| Formula | Symmetry | Method | Net moment [μB/atom] |
|---|---|---|---|
| Cd4RhLu | F-43m | r²SCAN | 0.00 |
| zirconium silicon telluride | P-3m1 | rev-vdW-DF2 | 0.00 |
| LaAlO3 | I4/mcm | r²SCAN | 0.00 |
| La2TeI2 | R-3m | rev-vdW-DF2 | 0.00 |
| YBrCl4 | P2_1 | r²SCAN+rVV10 | 0.00 |
| BaAg2Bi2 | P4/nmm | r²SCAN+rVV10 | 0.00 |
| Ta2Ti | I4/mmm | BEEF-vdW | 0.00 |
| bismuth arsenide | R3m | vdW-DF-cx | 0.00 |
| AuCsCl3 | P2/m | rev-vdW-DF2 | 0.00 |
| Ca4Si3O11H2 | Ama2 | r²SCAN | 0.00 |
| GePSeS2 | P2_1/c | r²SCAN+D4 | 0.00 |
| ZnPt(CN)4 | I-4m2 | r²SCAN | 0.00 |